Calculated properties

We ran transition-state theory on CCSD(T)//PBE0-D3(BJ) on the gas-phase reaction PdCp(allyl) + H2O → Pd(allyl)(OH) + CpH (remark: not checked against measurements; the saddle lies below the separated products; the barrier from the reactants' complex may be much higher) and found that its decadic logarithm of the rate per molecule (s⁻¹) at T = 200 °C with 100 Pa of the co-reactant is -6.9, its decadic logarithm of the rate per molecule (s⁻¹) at T = 300 °C with 100 Pa of the co-reactant is -5.2 and its decadic logarithm of the rate per molecule (s⁻¹) at T = 400 °C with 100 Pa of the co-reactant is -4.1.